Calculated properties

- wilkmanite (trinickel tetraselenide) in C2/m: DFT-r2SCAN density ρ 6.87 g/cc, formation energy with respect to competing phases 40 meV atom⁻¹, cohesive energy E_c 3.77 eV/atom, total DOS at the Fermi energy 0.42 per eV per atom; vs measured: density = 6.96 g/cm³ (wilkmanite, X-ray density)
- ZnGeAsP in Cc, temperature: 300, mass of: P, mass: 74.9: Boltzmann equation in r2SCAN, with P's mass set to 74.9 Tr(κ_ph)/3 at T = 300 K from the phonon Boltzmann equation at the r2SCAN level, with one atomic species assigned a different mass 22.25 W/(m·K), maximum directional κ_L at 300 K from the r2SCAN phonon Boltzmann transport equation with one element's mass modified 23.07 W/(m·K), lowest directional κ_L at 300 K (r2SCAN, phonon BTE, mass of one element altered) 21.49 W/(m·K), κ_L,max/κ_L,min at 300 K (r²SCAN, BTE, mass of one element modified) 1.07, direction-averaged κ_L at 300 K without isotope scattering (r2SCAN phonon BTE, modified atomic mass for one element) 23.04 W/(m·K), mean phonon Γ/ω at 300 K (r2SCAN BTE, atomic mass of one species altered) 0.56 %
- Ac₅GeTe₄ in I4/m: r2SCAN+rVV10 density ρ 7.75 g/cc, formation energy with respect to competing phases 8 meV atom⁻¹, cohesive energy E_c 5.00 eV/atom, total DOS at the Fermi energy 0.48 per eV per atom
- hexagonal Mn₃Ge, j: 1.0, double counting: fixed, bands: r2scan, kelvin: 600, wavelength: 5000: r2SCAN+DMFT at 600 K with J = 1 eV and a fixed double counting calculated paramagnetic-state gap in the dynamical mean-field theory calculation of optical properties 0.0 eV, R(5000 nm) from DMFT 80 %, optical absorption coefficient α at λ = 5000 nm (DMFT) 21.9 per μm, ∫σ_DMFT(ω)dω/∫σ_band(ω)dω for ħω below 0.5 eV 47 %, DMFT-calculated solar-weighted absorptance of the optically smooth metal 44 %, visible light transmittance of a 10 nm metal film (DMFT) 23 %; vs measured: Mn3Ge (phase not stated): band gap = 0 eV (a metal, no gap)
- BiSc₃Te₂ in Immm: the bands' velocities (r2SCAN, with PBEsol's spin-orbit correction) Drude plasma frequency from r2SCAN, SOC-corrected where applicable 4.08 eV
- Cu₂B₂Se₃S in C2: DFT-r2SCAN density ρ 5.37 g/cc, formation energy with respect to competing phases 43 meV atom⁻¹, cohesive energy E_c 4.08 eV/atom
- NaAg₄Ga₂ in P4₂/mnm, (100) surface: DFT-r2SCAN E_surf 0.7 J m-2
- Ba₆SnO₂ in C2/m, (111̄) surface: r2SCAN+rVV10 work function 2.4 eV